Calculated properties

Compound  Case  Theory  Magnetic moment within the MgF2's atomic spheres (at 110.67 fs) [μB]
clean MgO(100) after replacing O with 2 F at 0.7 nm⁻²  recoil ejection of MgF2 from the surface, E$_{kick}$ = 11.7 eV away from the surface along its normal, on MgF$_2$ as a whole incl. bridging ligands, single run, 4 Mg-O and 5 F-Mg anchoring bonds, Mg 1.41 Å below the topmost atom, 1.41 nm² cell, 0 K  r²SCAN molecular dynamics  0.00